r2SCAN+rVV10 run on AlMe2(OiPr) adsorbed on bare GaN(10-10), not dissociated, surface concentration 1.01E14 cm-2 (remark: not checked against measurements; counts from the monomer, though the vapour can be largely dimers; at best metastable, as a reacted form is lower in r2SCAN+rVV10) finished: energy of adsorption, negative when adsorption is favorable = -3.53 eV
optB88-vdW//rev-vdW-DF2 run on surface reaction CH3CH(CH3)OH_ads → CH3CH(CH3)O_ads + H_ads on C54-type TiSi2(131) terminated by both Si and Ti atoms (axis convention a < b < c) (remark: not checked against measurements) finished: ΔE_rxn (species adsorbed separately) = -0.78 eV
rev-vdW-DF2 run on SiHCl2 adsorbed on (112)-oriented, Si-terminated tetragonal MoSi2 after prior adsorption of 6.5 Br atoms/nm², surface cell area 1.24 nm² (remark: this method missed its lab check on clean surfaces; the surface itself rearranges; the layer rearranges into a higher form than its reference, and a lower one may exist; an adsorbed state may be short-lived; the layer has a lower arrangement that the search missed) finished: ΔΔE_ads vs. clean surface (positive = weaker binding) = 0.88 eV
DD-r2SCAN run on diamond cubic Si, sulfur-selenium pair (SSi–SeSi), most favourable atomic arrangement for each defect charge finished: (1+/0) donor level above the valence band = 0.95 eV, pressure coefficient of the (+1/0) transition level relative to the valence band maximum = -10 meV/GPa, pressure derivative of the (+1/0) level depth below the conduction-band minimum = -7 meV/GPa
r2SCAN+rVV10 run on vacancy-compensated Ba-doped Pca2₁ Hf0.5Zr0.5O2, Ba on 3.12% of cation sites and vacancies on 1.56% of O sites, (001) film, +3% biaxial strain, one Zr16Hf15BaO63 SQS, lowest-barrier unconstrained switching path found, 32 f.u. (remark: not checked against measurements) finished: activation barrier for ferroelectric switching = 38.1 meV per formula unit
optB88-vdW//rev-vdW-DF2 run on atomic Ni adsorbed on Si-terminated NiSi2(111) precovered with 10.4 Si per nm², surface cell area 1.15 nm² (remark: the same calculation in rev-vdW-DF2 missed its lab check on clean surfaces) finished: E_f vs. bulk Ni = 0.00 eV, ΔΔE_ads vs. clean surface (positive = weaker binding) = 0.23 eV
optB88-vdW//rev-vdW-DF2 run on surface reaction Ni(CH2CHCH2)(ads) → Ni(CH2CHCH)(ads) + H(ads) on Al/Ni-terminated NiAl(110) initially covered with Al(CH3) at 6.4 per nm², surface cell area 0.94 nm² (remark: this method puts whole depositions too far uphill; the layer rearranges into a higher form than its reference, and a lower one may exist; an adsorbed state may be short-lived) finished: ΔE_rxn (species adsorbed separately) = 0.90 eV
harmonic transition-state theory on optB88-vdW//rev-vdW-DF2 run on decomposition of surface-bound (CH3)2NNH2 to surface-bound CH3N(CH2)NH2 and H on Ru(0001) with 11.8 coadsorbed F atoms per nm², surface cell area 1.02 nm² (remark: the same calculation in rev-vdW-DF2 missed its lab check on clean surfaces' barriers; the barrier may be too high, as the path starts above the reactants' lowest state; may be too fast, as any rise to the separated fragments isn't counted) finished: log₁₀ of the forward rate constant k_f (s⁻¹) at 200 °C = 1.8, log₁₀ of the forward rate constant k_f (s⁻¹) at 300 °C = 3.6, log₁₀ of the forward rate constant k_f (s⁻¹) at 400 °C = 4.8
r2SCAN+rVV10 run on vacancy-compensated K-doped Pca2₁ HfO2, K on 6.25% of cation sites and vacancies on 4.69% of O sites, stress-free, Hf30K2O61 SQS supercell, one configuration (remark: the polar phase is strongly distorted) finished: cell volume normalized per cation site = 33.44 Å^3, mean polar displacement of the anions from their fluorite sites = 0.167 Å
hybrid DFT (HSE06) run on YAG (Y3Al5O12) (Ia-3d), copper replacing aluminum (CuAl), at the 16a Wyckoff position with 6 O nearest neighbours, average distance 1.92 Å (remark: less sure for a partly filled d or f shell; the host's gap may be too narrow; this method missed its lab check) finished: (1+/0) donor level above the valence band = 0.34 eV, (1+/0) donor level below the conduction band = 5.95 eV, (0/1-) acceptor level above the valence band = 2.47 eV, (0/1-) acceptor level below the conduction band = 3.81 eV, (1-/2-) double acceptor level above the valence band = 5.15 eV, (1-/2-) double acceptor level below the conduction band = 1.14 eV
r2SCAN-D4/SMD//B3LYP-D4 run on Ge-O bond breaking by F⁻(aq) in SiGe modeled as a Ge(SiH3)3-OH cluster, 1 M etchant, 3 more waters treated explicitly, associative channel (remark: this method missed its lab check) finished: reactant-complex free energy at 25 °C, referenced to the free reactants = 20.9 kJ mol⁻¹, relative Gibbs energy of intermediate 1 (adduct, 25 °C, separated reactants = 0) = 35.8 kJ mol⁻¹, G_rel of intermediate 2 (adduct, 25 °C, reference: reactants at infinite separation) = 68.5 kJ mol⁻¹, Gibbs free energy change from the separated reactants to the product complex at 25 °C = 74.7 kJ mol⁻¹
PBEsol on r2SCAN geometries run on Ta4N5 (I4/m), gold replacing tantalum (AuTa) (remark: not checked against measurements) finished: defect formation energy of dissolved Au, chemical potentials fixed by bulk Au and bulk Ta = 6.76 eV
LAK on r2SCAN geometries run on amorphous Ga-Zn oxide (Ga:Zn = 1:2), O atom (bonded to 4 Zn; 3.13 Å from the defect) at interstitial H (charge -1; as a hydroxyl; nearest metals Zn at 2.3 Å, Zn at 2.4 Å, Zn at 2.4 Å, Zn at 2.7 Å and Ga at 2.9 Å) (remark: such values missed their lab check; a learned potential made the glass; it may ionize in a larger cell; metals trap two of the electrons, and in HSE06 such forms are almost never as stable as charge +1; includes a lasting rearrangement of the glass) finished: C_Q(¹⁷O) = 1.97 MHz
transition-state theory with Eckart tunneling on r2SCAN-D4//ωB97X-D3(BJ) run on gas-phase ligand swap V(N(CH3)2)4 + SiH2Cl2 → V(N(CH3)2)3Cl + SiH2ClN(CH3)2 (remark: not checked against measurements; part of the path wasn't followed, so the barrier may be higher) finished: log₁₀ of the rate coefficient in cm³ molecule⁻¹ s⁻¹ at 100 °C in the high-pressure limit = -20.7, log₁₀ of the rate coefficient in cm³ molecule⁻¹ s⁻¹ at 200 °C in the high-pressure limit = -19.7, log₁₀ of the rate coefficient in cm³ molecule⁻¹ s⁻¹ at 300 °C in the high-pressure limit = -19.0, log₁₀ of the rate coefficient in cm³ molecule⁻¹ s⁻¹ at 400 °C in the high-pressure limit = -18.5
r2SCAN+rVV10 run on a 5-atom Co cluster on bare α-MoO3(010), lowest form found, unreacted with the surface (remark: this method missed its lab check; an atom lies within the surface; may include a change of the surface itself; includes the cost of raising sunken adatoms to the surface; the flat form isn't level) finished: energy to remove one atom from the cluster as an isolated adatom = -0.76 eV
DFT (r2SCAN) run on a Ga dangling bond (backed by three N) near the interface of Al2O3 on Al0.25Ga0.75N(0001), 0.9 Å into the Al0.25Ga0.75N from interface 1, the Ga face, (0001), of Al0.25Ga0.75N against Al2O3, total charge 0, reaction: Ga-H + NH3 → Ga-NH2 + H2 (remark: one path at one site in one model; an end point may not be fully relaxed; only H's modes are counted; not checked against measurements) finished: zero-point energy contribution to the forward reaction barrier for hydrogen (¹H) = -0.176 eV, zero-point correction to the forward migration or reaction barrier for ²H = -0.125 eV, ZPE correction to the reverse activation energy (H) = -0.062 eV, ΔZPE of the reverse barrier with deuterium = -0.044 eV, zero-point energy correction to the reaction energy, with hydrogen = -0.114 eV, difference in zero-point energy between products and reactants, with deuterium = -0.081 eV